Simulation summary

| crystal | theory | electronic density of states near the Fermi level (within about 0.2 eV) [states/eV per atom] | average Fermi velocity [10⁵ m/s] |
|---|---|---|---|
| tetragonal SnP | LDA | 0.235 | 14.08 |